{"compound": "MnSr2O3", "space_group": "Immm", "method": "DFT-PBEsol", "aggregate compressional wave velocity VP [km s⁻¹]": 5.907, "polycrystalline transverse sound velocity [km s⁻¹]": 3.486, "Debye characteristic temperature from elastic data [K]": 474.7}
{"compound": "MgCu2SiSSe3", "space_group": "Cm", "method": "MACE-MPA-0 (machine-learned potential)", "remark": "without LO-TO splitting", "maximum zone-center phonon frequency (no LO-TO splitting) [1/cm]": 427}
{"compound": "Al2SrS4", "space_group": "I422", "method": "SG4", "remark": "without LO-TO splitting", "maximum zone-center phonon frequency (no LO-TO splitting) [1/cm]": 507}
{"compound": "ScSr2O3H", "space_group": "I4mm", "method": "DFT (r2SCAN)", "ε(0)": 30}
{"compound": "HgCd2SSe2", "space_group": "Cm", "method": "DFT (r2SCAN)", "volume [Å3/atom]": 28}
{"compound": "YSeI", "space_group": "Pmmn", "system": "-1% biaxial strain in the (001) plane", "method": "DFT (LDA)", "volume [Å3/atom]": 33}
{"compound": "Hg2Cd3MgTe6", "space_group": "P3m1", "system": "+3.6% uniaxial strain along [1-100], other dimensions held", "method": "DFT-PBEsol", "E(ε) − E(0) [meV/atom]": 7.947, "longitudinal stress in uniaxial tension (+) or compression (−) [GPa]": 2.006}
{"compound": "PbAgSeF", "space_group": "P4/nmm", "system": "-1% biaxial strain in the (001) plane", "method": "CHGNet 0.3.0 (machine-learned potential)", "volume [Å3/atom]": 21}
{"compound": "RhPt5", "space_group": "P-62m", "method": "DFT (r2SCAN)", "remark": "doubtful", "density of states within about 0.2 eV of the Fermi energy [states/eV per atom]": 1.841, "basal-plane Drude plasma energy ħω_p [eV]": 7.413}
{"compound": "Al3RuTa2", "space_group": "R-3m", "method": "DFT-PBEsol", "density of states within about 0.2 eV of the Fermi energy [states/eV per atom]": 0.759, "modulus of rigidity (Hill average) [GPa]": 106.1, "polycrystalline Young's modulus (Hill) [GPa]": 268.7, "elastic tensor component C11 [GPa]": 314.5, "elastic tensor component C12 [GPa]": 113.1, "elastic tensor component C13 [GPa]": 132.2}
{"compound": "LiCrSe2", "space_group": "R3m", "method": "r²SCAN+rVV10", "hole effective mass mh* harmonically averaged over directions [mₑ]": 0.752, "maximum site-projected spin moment [μ_B]": 3.034}
{"compound": "Pb2Sn2SeSTe2", "space_group": "Pm", "method": "DFT-PBEsol", "minimum optical phonon frequency ω_min at the Γ point (imaginary modes negative) [1/cm]": 22.36}
{"compound": "D03 GaFe3", "method": "HISS", "remark": "doubtful: the result may have an error that comes from the set-up or the analysis; without LO-TO splitting", "maximum zone-center phonon frequency (no LO-TO splitting) [1/cm]": 206}
{"compound": "MnGa2S4", "space_group": "I-4", "system": "+3% biaxial strain in the (001) plane, other dimensions held", "method": "r²SCAN+rVV10", "maximum site-projected spin moment [μ_B]": 4.397, "E(ε) − E(0) [meV/atom]": 11.06, "⟨σ∥⟩ (tension positive) [GPa]": 2.600}
{"compound": "ordered Si0.125Ge0.875", "space_group": "P-4m2", "system": "-3% uniaxial strain along [110]", "method": "DFT (LDA)", "volume [Å3/atom]": 22}
{"compound": "Cu5InTe", "space_group": "P4/mmm", "method": "hybrid DFT (HSE06)", "remark": "without LO-TO splitting", "maximum zone-center phonon frequency (no LO-TO splitting) [1/cm]": 179}
{"compound": "AuHg2InTe4", "space_group": "I-42m", "method": "DFT-PBEsol", "modulus of rigidity (Hill average) [GPa]": 15.14, "polycrystalline Young's modulus (Hill) [GPa]": 40.91, "elastic tensor component C11 [GPa]": 57.52, "elastic tensor component C12 [GPa]": 40.14, "elastic tensor component C13 [GPa]": 40.13, "elastic tensor component C33 [GPa]": 57.28}
{"compound": "BaCa2PBi", "space_group": "P4mm", "method": "DFT (r2SCAN)", "mass per unit volume [g/cm³]": 3.917, "average nearest-neighbor distance ⟨dNN⟩ [angstrom]": 2.945, "lattice constant a [angstrom]": 5.315, "length of lattice vector c [angstrom]": 6.864, "mean bond length between the Bi site and its 4 nearest neighbours [angstrom]": 3.334}
{"compound": "Hf3TaO", "space_group": "Pm-3m", "method": "hybrid DFT (HSE06)", "remark": "without LO-TO splitting", "maximum zone-center phonon frequency (no LO-TO splitting) [1/cm]": 479}
{"compound": "Al2ScSn", "space_group": "P4/mmm", "method": "rSCAN", "remark": "doubtful", "average vF [10⁵ m/s]": 6.337}
{"compound": "ZnInScSe3", "space_group": "Cmcm", "system": "+1% biaxial strain in the (010) plane", "method": "DFT (r2SCAN)", "average high-frequency dielectric constant": 8.713, "n∞ (orientational average)": 2.952}
{"compound": "Al2Si2O7", "space_group": "C2/m", "method": "DFT (r2SCAN)", "volume [Å3/atom]": 10}
{"compound": "rutile-type ZrO2", "system": "at 6 GPa", "method": "DFT (r2SCAN)", "lattice constant a [angstrom]": 4.817, "length of lattice vector c [angstrom]": 3.243, "mass per unit volume [g/cm³]": 5.438, "average nearest-neighbor distance ⟨dNN⟩ [angstrom]": 2.081, "minimum distance from O to its nearest neighbors [angstrom]": 2.081, "d_max from O to its first coordination shell [angstrom]": 2.094, "experimental value": "ZrO2 (α, P21/c) at ambient pressure: density 5.68 g/cm³"}
{"compound": "VRb2F4", "space_group": "I4/mmm", "system": "-1% biaxial strain in the (001) plane", "method": "LC-ωPBE", "volume [Å3/atom]": 17}
{"compound": "Mo4RuNb", "space_group": "P3m1", "method": "DFT (r2SCAN)", "density of states within about 0.2 eV of the Fermi energy [states/eV per atom]": 0.739, "ħω_p (directional average) [eV]": 4.596, "basal-plane Drude plasma energy ħω_p [eV]": 4.390, "intraband plasma frequency ωp (E ∥ c) [eV]": 4.984, "(ρλ)_avg over directions [10⁻¹⁶ Ω m²]": 10.79, "in-plane ρλ product [10⁻¹⁶ Ω m²]": 11.14}
{"compound": "ordered InP0.75Sb0.25", "space_group": "R3m", "method": "DFT (r2SCAN)", "volume [Å3/atom]": 28}
{"compound": "HfS2", "space_group": "C2/m", "method": "PET-OMat-S+D3(BJ) (machine-learned potential)", "volume [Å3/atom]": 22}
{"compound": "V4CrFe3", "space_group": "C2", "method": "DFT-PBEsol", "volume [Å3/atom]": 11}
{"compound": "Y2Cu6B", "space_group": "Fm-3m", "method": "hybrid DFT (HSE06)", "density of states within about 0.2 eV of the Fermi energy [states/eV per atom]": 0.557}
{"compound": "ordered CoPSe0.25S0.75", "space_group": "R3", "system": "-1.2% biaxial strain in the (10-10) plane", "method": "MACE-MPA-0+D3(BJ) (machine-learned potential)", "E(ε) − E(0) [meV/atom]": 4.239, "⟨σ∥⟩ (tension positive) [GPa]": -4.289}
{"compound": "bct Si", "space_group": "I4/mmm", "system": "+0.75% uniaxial strain along [001]", "method": "SCAN0", "calculated energy band gap [eV]": 1.5, "experimental value": "unstrained Si (diamond-type): band gap 1.1 eV (indirect)"}
{"compound": "Cd6Si2N", "space_group": "Fm-3m", "method": "hybrid DFT (HSE06)", "calculated energy band gap [eV]": 0.0}